First-principles data

formula; symmetry; case; method; result
monoclinic Hf2TaS5Se; Cm; -1.5% (001) biaxial strain; PBE+D3(BJ); volume 20 Å³ per atom
MgLiSn; F-43m; -; PBE; calculated electronic band gap 0.0 eV
hexagonal HfMo2N3; P-6m2; -; SevenNet-l3i5 (machine-learned potential); volume 11 Å³ per atom
TaNbW2; C2/m; C2/m order with 44% unlike pairs; PBE; "unit-cell parameter a 5.606 Å; b lattice parameter 9.151 Å; unit cell dimension c 2.806 Å; volumetric mass density 15.71 g cm⁻³; ⟨dNN⟩ 2.801 Å"